First-principles data

formula	space group	case	theory	result
Hf2Sn3S9Se	Cm, monoclinic	2D sheet, 1 layer	r2SCAN+D3(BJ)	average distance from each atom to its closest neighbor 2.556 Å; distance between the outermost atomic planes 3.241 Å; a 3.658 Å; unit-cell edge length b 31.72 Å
ZrPdAg	I4mm	(100) surface, 8.7 Å film	r2SCAN	average distance from each atom to its closest neighbor 2.742 Å; film thickness (nucleus to nucleus) 7.292 Å; shortest interatomic contact 2.666 Å